According to r²SCAN, ZnSn2C3N6 (space group C2/m) (at 16 GPa) (remark: doubtful: the gap is so narrow that the bands may be crossed or inverted) has a computed VBM–CBM gap of 0.13 eV.
According to PBEsol, hexagonal GaPdHf (space group P-6m2, #187) has a formation energy from the elements of -0.71 eV per atom.
According to optB88-vdW, rhombohedral TiHfGe2 (space group R-3m, #166) has a formation energy from the elements of -0.54 eV per atom.
According to r²SCAN, Zn2In2O5 (space group R3m) has an electron band mass of 0.19 m_e.